Compound  Symmetry  System  Functional  Result
Ag2MgSiTe4  I-42m  V on Si's site  r²SCAN+rVV10, against HSE06's band edges  donor ionisation energy (EC − ED) 1.42 eV; acceptor level above the VBM 0.71 eV; energy separation between the deepest defect level and the nearest band edge 0.71 eV; defect emission peak energy 0.62 eV; classical barrier for nonradiative carrier capture 0.93 eV
Ti3AgN  Cmcm  -  DFT (r2SCAN)  net magnetic moment μ 0.00 μB/atom
Cu₂Y₃CsTe₆  C2/m, no. 12  -  derived from HSE06, and from the study of doping limits (r²SCAN+rVV10, against HSE06's band edges)  separation of the n-type and p-type Fermi-level pinning energies 0.57 eV
La₄P₃S  Cmmm, no. 65  -  r²SCAN+rVV10  net magnetic moment μ 0.00 μB/atom
Rh₅Ti₂Sc₂Ca  P4/mmm, no. 123  -  r²SCAN, from the Fermi surface  average Drude plasma frequency 3.63 eV
InCdAg₂  Pmm2, no. 25  -  DFT (r2SCAN)  formation energy from the elements -0.05 eV per atom
antiperovskite Mn3InN  Pm-3m  -  DFT (r2SCAN)  lowest antisite pair formation energy 2.34 eV
VSc₂Te₄  C2/m, no. 12  -  DFT (r2SCAN)  ⟨γ⟩_Wulff 0.45 J m⁻²; fractional area of the dominant set of symmetry-equivalent faces on the Wulff polyhedron 44 %; ECS flatness 1.563; elongation ratio of the Wulff shape 1.07; Wadell sphericity of the Wulff polyhedron 0.84; formation energy of a 5 nm nanoparticle -1.109 eV per atom
CaCuAs  P63/mmc  (0001) surface  DFT (r2SCAN)  surface formation energy 1.11 J m⁻²
FeGa2O4  Imma  (100) surface  DFT (r2SCAN)  surface formation energy 1.25 J m⁻²
Cu₃SrSi₂  Cmcm, no. 63  -  DFT (r2SCAN)  D_calc 5.70 g/cm^3; cohesion energy 4.06 eV per atom; N(EF) 0.27 per eV per atom
SbAsSe₃ (001)  Pnma, no. 62  -  DFT (r2SCAN)  surface formation energy 0.07 J m⁻²